First-principles data

[PBEsol on r²SCAN geometries] Mo (molybdenum) (Im-3m), Ag_Mo at the unstable stacking fault along the 1/2[11-1] slip path on (112) (remark: not checked against measurements): E_seg at the site nearest the fault plane, negative for binding = -0.914 eV
[HSE06 on r²SCAN+rVV10 geometries] Sc,F-codoped polar orthorhombic HfO₂ (Pca2₁) with Sc on 12.5% of cation sites and F on 6.25% of anion sites, σ = 0, single SQS configuration, Hf₂₈Sc₄O₆₀F₄ (remark: not checked against measurements): computed VBM–CBM gap (counting any defect levels) = 6.11 eV
[LDA on r²SCAN+rVV10 geometries] wurtzite Al₀.₆₇Sc₀.₃₃N(0001) thin-film capacitor with its top and bottom Al(111) electrodes shorted together, 8 cation planes thick, ordered alloy with zigzag chains of the rarer cation, fcc Al strained to fit the film, abrupt single-domain model, with 1/3 N removed and 1/3 O added for each outermost cation at its top interface, polarized toward the top interface (remark: not checked against measurements; an electrode reconstructed; a band edge may be pinned at the Fermi level): out-of-plane electric field E_film (negative if opposed to the polarization P) = -2.6 MV/cm
[PBE0-D3(BJ)] gaseous BCl2(NHtBu): total dipole moment = 3.25 D, energy of the highest occupied molecular orbital = -7.85 eV, computed energy difference between the LUMO and the HOMO = 7.50 eV, ZPE = 384.8 kJ mol⁻¹, molar entropy under standard conditions of pressure, 298 K = 404 J/(mol K), strongest infrared absorption peak, harmonic wavenumber = 1526 1/cm